DFT results

Nd2Tl (space group P63/mmc) | r2SCAN | plasma energy: 2.62 eV | Fermi velocity v_F (rms): 3.24 ×10⁵ m/s | bulk resistivity × electron mean free path: 25.3 ×10⁻¹⁶ Ω m² | min. plasma freq.: 2.56 eV | maximum plasma frequency: 2.66 eV | resistivity scaling figure of merit ρλ for the best axis: 25.1 ×10⁻¹⁶ Ω m²
CsMoO7P2 (space group P2_1/c, no. 14) | r2SCAN+U | B/G: 1.63 | longitudinal sound velocity: 5.22 km/s | shear sound velocity: 3.03 km/s | Debye sound velocity v_D: 3.37 km/s | Debye temperature T_D: 405 K | minimum lattice contribution to the thermal conductivity: 1.0 W/mK
AgB2Pt2 (space group I4/mmm, no. 139) | r2SCAN | cell volume per atom: 12.8 Å^3/atom
BaAgGe (space group Pmma) | r2SCAN | real part of the dielectric function at 633 nm: 6.6 | imaginary part of the dielectric function at 633 nm: 10